{"formula": "CaGe(PO4)2", "sg": "C2/c", "xc": "DFT-r2SCAN", "shear modulus [GPa]": 62, "elastic modulus (E) [GPa]": 152}
{"formula": "Ni3(PO4)2·8H2O", "sg": "C2/m", "xc": "r2SCAN+U+rVV10", "shear modulus [GPa]": 34, "elastic modulus (E) [GPa]": 85}
{"formula": "As8Te3", "sg": "R-3m", "xc": "r2SCAN+D4", "shear modulus [GPa]": 25, "elastic modulus (E) [GPa]": 61}
{"formula": "YCo3B2", "sg": "P6/mmm", "xc": "DFT-r2SCAN", "shear modulus [GPa]": 139, "elastic modulus (E) [GPa]": 341}
{"formula": "Hf2CoSi2", "sg": "C2/m", "xc": "DFT-r2SCAN", "shear modulus [GPa]": 112, "elastic modulus (E) [GPa]": 276}
{"formula": "Ti6O7", "sg": "P-1", "xc": "DFT-r2SCAN", "shear modulus [GPa]": 112, "elastic modulus (E) [GPa]": 286}
{"formula": "Ca3Ga2Si2", "sg": "Immm", "xc": "DFT-r2SCAN", "shear modulus [GPa]": 42, "elastic modulus (E) [GPa]": 100}
{"formula": "Hf3Te", "sg": "I-4", "xc": "r2SCAN+rVV10", "shear modulus [GPa]": 46, "elastic modulus (E) [GPa]": 123}
{"formula": "Nb3AsTe3", "sg": "P63/m", "xc": "DFT-PBEsol", "shear modulus [GPa]": 52, "elastic modulus (E) [GPa]": 127}
{"formula": "Rh2Be2Zn", "sg": "P4/mbm", "xc": "DFT-r2SCAN", "shear modulus [GPa]": 97, "elastic modulus (E) [GPa]": 250}
{"formula": "NaSr2Ge3O8(OH)", "sg": "P-1", "xc": "DFT-r2SCAN", "shear modulus [GPa]": 31, "elastic modulus (E) [GPa]": 81}
{"formula": "Er2Ni3Si5", "sg": "Ibam", "xc": "DFT-r2SCAN", "shear modulus [GPa]": 83, "elastic modulus (E) [GPa]": 209}
{"formula": "Ca12Fe4GaAl3Zr8Si4O48", "sg": "C2", "xc": "r2SCAN+U", "shear modulus [GPa]": 69, "elastic modulus (E) [GPa]": 177}
{"formula": "FePt8Ga7Sn8", "sg": "F-43m", "xc": "DFT-r2SCAN", "shear modulus [GPa]": 26, "elastic modulus (E) [GPa]": 72}
{"formula": "Rb2PdSe2", "sg": "Immm", "xc": "DFT-r2SCAN", "shear modulus [GPa]": 14, "elastic modulus (E) [GPa]": 37}
{"formula": "MgNi12Al3", "sg": "P4/mmm", "xc": "DFT-r2SCAN", "shear modulus [GPa]": 94, "elastic modulus (E) [GPa]": 241}